monoclinic AlClBrI (P2_1/m, no. 11)
functional: SCAN
remark: doubtful: it includes the strain energy of another functional's geometry
formation enthalpy: -1.22 eV per atom